Calculated properties

The etch step (*N)2(*NH)SiF + HF(g) + H2O(g) → (*N)2SiF2···*NH2 + H2O(g) (HF adding across the Si-N back bond (to *NH), with H2O as the proton's relay) on β-Si3N4(0001) (F: 6.0 nm⁻², NH: 6.0 nm⁻²) (1.50 nm² surface cell) was studied in r²SCAN+rVV10 (remark: one edge is a state of the slab's back), where its calculated energy gap E_g of the thin slab with its surface states prior to the reaction equals 4.59 eV, its calculated transition-state bandgap of the thin slab with surface states equals 4.60 eV and its calculated E_LUMO − E_HOMO of the reacted thin slab (surface states counted, any gas product removed) equals 4.61 eV.
The reaction SiHCl(g) → SiHCl* (addition to dangling bonds; the Si atom bridges the two sites) at the two atoms of one dimer (bare Si and bare Si) on otherwise chlorine-covered, 2×1-reconstructed (001) surface of silicon (2.36 nm² supercell) was studied in HSE06-D3(BJ)//r²SCAN+rVV10 (remark: its k-points omit Γ, so the gap may be too wide), where its calculated initial band gap E_g of the thin slab with its surface states equals 1.56 eV, its E_HOMO − E_vac of the slab before the reaction step equals -6.31 eV, its lowest unoccupied eigenvalue of the slab prior to the step (E_vac = 0) equals -4.75 eV and its calculated thin-slab E_g including surface states in the adsorbed-product state equals 2.19 eV.
The etch step (*O)3SiF + NH3(g) → (*O)2SiF(NH2) + *OH (NH3 breaking the Si-O back bond) on amorphous SiO2 slab terminated with OH at an areal density of 4.1 nm⁻² (Si site, starting coordination 1 F (1.58 Å) + 3 O (1.60, 1.61, 1.63 Å), rupture of the 1.61 Å bond, lateral cell area 1.45 nm²) was studied in HSE06-D3(BJ)//r²SCAN+rVV10 (remark: one patch of a glass that a learned potential made; one site of one small amorphous model; the reference surface relaxed to a lower form; the surface is metastable, as it has a lower form), where its calculated energy gap E_g of the thin slab with its surface states prior to the reaction equals 7.32 eV, its E_HOMO − E_vac of the slab before reaction equals -9.17 eV, its vacuum-referenced lowest unoccupied eigenvalue of the slab prior to the step equals -1.85 eV and its calculated E_g of the thin slab with adsorbed products, surface states included equals 7.18 eV.
The etch step (*Ge)(*GeH)(*Si)SiH + H2O(g) → (*Ge)(*GeH)SiH(OH) + *SiH (H2O breaking the Si-Si back bond) on H-terminated Si0.5Ge0.5(100)-(2×1) with one H per dimer atom (scission of the 2.36 Å bond at the Si center initially coordinated by one H (1.49 Å), one Si (2.36 Å) and two Ge (2.40, 2.45 Å), 1.22 nm² cell) was studied in r²SCAN+rVV10 (remark: its k-points omit Γ, so the gap may be too wide; one random arrangement of the alloy), where its calculated energy gap E_g of the thin slab with its surface states prior to the reaction equals 1.68 eV, its calculated transition-state bandgap of the thin slab with surface states equals 1.55 eV and its calculated E_g of the thin slab with adsorbed products, surface states included equals 1.76 eV.
The etch step *AlCl + HCl(g) → *AlCl-Cl + H (on 1 N) (HCl splitting its H-Cl bond; once the site has reacted with 1 HCl) on bare AlN(10-10) (0.93 nm² cell) was studied in r²SCAN+rVV10, where its calculated energy gap E_g of the thin slab with its surface states prior to the reaction equals 3.01 eV.
The etch step HF(g) → F (on 1 Zr) + H (on 1 O) (HF splitting its H-F bond, starting over Zr and O) on hydroxylated monoclinic ZrO2(-111), with 4.5 bridging OH per nm² (1.33 nm² cell) was studied in r²SCAN+rVV10, where its calculated energy gap E_g of the thin slab with its surface states prior to the reaction equals 4.43 eV and its calculated E_g of the thin slab with adsorbed products, surface states included equals 4.42 eV.
Within HSE06-D3(BJ)//r²SCAN+rVV10, the reaction GaCH3(g) → GaCH3* (adsorption of a growth species) on clean GaP(110) (1.25 nm² cell) (remark: its k-points omit Γ, so the gap may be too wide) is found to have a calculated gap of the thin slab with its surface states (before adsorption) of 2.34 eV, a highest occupied level of the slab (before adsorption, relative to vacuum) of -6.03 eV, a lowest unoccupied level of the slab (before adsorption, relative to vacuum) of -3.69 eV, a calculated gap of the thin slab with its surface states (with the molecule adsorbed) of 2.28 eV, a highest occupied level of the slab (with the molecule adsorbed, relative to vacuum) of -5.67 eV and a lowest unoccupied level of the slab (with the molecule adsorbed, relative to vacuum) of -3.38 eV.
The etch step (*Ge)GeF3 + HF(g) → *GeH + GeF4(g) (HF breaking the last Ge-Ge back bond; once the site has reacted with 2 HF) on hydrogen-terminated germanium (111) with one Ge-H bond per top-layer atom (1.25 nm² surface cell) was studied in HSE06-D3(BJ)//r²SCAN+rVV10 (remark: its k-points omit Γ, so the gap may be too wide), where its calculated energy gap E_g of the thin slab with its surface states prior to the reaction equals 1.85 eV, its E_HOMO − E_vac of the slab before reaction equals -5.63 eV and its vacuum-referenced lowest unoccupied eigenvalue of the slab prior to the step equals -3.78 eV.